V_N–H pair near the Si3N4/Al0.25Ga0.75N heterointerface on the polar faces, cation-polar (0001) Al0.25Ga0.75N/Si3N4 interface #1, site 1.4 Å into Al0.25Ga0.75N by HISS (remark: one site in one model; a metastable level in HSE06; the passivant doesn't stay bonded at the defect; its depth differs with its charge; the same calculation in HSE06 missed its lab check) => thermodynamic charge-state transition energy (+4/+3) from the valence band top of Al0.25Ga0.75N 0.88 eV, thermodynamic charge-state transition energy (+3/+2) from the valence band top of Al0.25Ga0.75N 0.63 eV
Al vacancy near the SiO2/Al0.25Ga0.75N interface, polar faces of Al0.25Ga0.75N, d = 3.9 Å from interface 2 into Al0.25Ga0.75N, (000-1) N-face of Al0.25Ga0.75N abutting SiO2, NN: 4 N by TASK (remark: one site in one model; a metastable level in HSE06; the same calculation in HSE06 missed its lab check) => thermodynamic charge-state transition energy (0/-1) from the valence band top of Al0.25Ga0.75N 1.20 eV